Computed values

[ωB97M-V//PBE0-D3(BJ)] gaseous Ni(iPr-dad)2, iPr-dad: 1,4-diisopropyl-1,4-diazabutadiene (remark: spin-contaminated): energy of the quintet relative to the broken-symmetry singlet = 48.2 kJ/mol